Simulation summary

With HSE06, we obtain for a neutral S vacancy defect (v_S) in Ca4Sb2S (I-42d) (28-atom simulation cell, with respect to the elemental phases) (remark: doubtful: it includes the strain energy of another functional's geometry) an energy of formation of 4.51 eV.
Calculations on neutral Ti on the Sb site (Ti_Sb) (next to 3 Ti and 3 Zr) in TiZr3Sb2As2 (P3m1) (32-atom simulation cell, with respect to the elemental phases) with PET-MAD-S 1.6 (machine-learned potential) yield an energy of formation of 3.29 eV.
With vdW-DF3-opt1, we obtain for a (0001) slab of Pd3Pt2Y (R-3m) (14.0 Å thick film) (remark: doubtful: it includes the strain energy of another functional's geometry) an E_surf of 1.72 J/m^2.
With PBEsol, we obtain for a (11-20) slab of ZnCd2MgSe4 (P3m1) (4.2 Å thick film) an E_vac − E_VBM of 6.06 eV.
With r2SCAN, we obtain for C15 Fe2Yb (Fd-3m) a mean density of states in a window of roughly ±0.4 eV centred on EF of 2.382 states/eV per atom, a spin polarisation in the vicinity of the Fermi level of -82.65 % and a max. atomic spin moment ms of 2.618 Bohr magnetons.
With rVV10, we obtain for Y substituting for Hf (next to 3 Se and 3 Te) in Hf2ZrSeTe5 (P3m1) (25% Y) a mean density of states in a window of roughly ±0.4 eV centred on EF of 0.328 states/eV per atom.
With rSCAN, we obtain for substitutional Pb on the Si site (Pb_Si) (site 3 of 3) in β′-Mg9Si5 (on 1 of 10 sublattice sites) a mean density of states in a window of roughly ±0.4 eV centred on EF of 0.098 states/eV per atom.
Calculations on substitutional As on the Sb site (As_Sb) in TlCs2Sb (Imm2) (on 1 of 9 sublattice sites) with r2SCAN+rVV10+SOC (remark: doubtful: it includes the strain energy of another functional's geometry) yield an energy of substitution of 0.14 eV.
Calculations on a neutral interstitial H atom (H_i) in PtTaSSe3 (P3m1) (24-atom simulation cell) with r2SCAN+rVV10 yield a mean density of states in a window of roughly ±0.4 eV centred on EF of 0.308 states/eV per atom.
Calculations on a neutral Sb vacancy in Sc4SbS2 (P21/m) (28-atom cell, from the pure elements) with HSE06 (remark: doubtful: it includes the strain energy of another functional's geometry) yield an energy of formation of 3.56 eV.
Calculations on Al2B5N7 (R3m) with PET-OMat-S (machine-learned potential) yield a formation energy of -1.01 eV per atom.
With HSE06, we obtain for a (001) slab of Ag4SiO4 (P42/n) (4.6 Å thick film) an average nearest-neighbor distance of 1.860 Å, a height difference between the highest and lowest nuclei in the film of 4.014 Å and a smallest interatomic separation of 1.607 Å.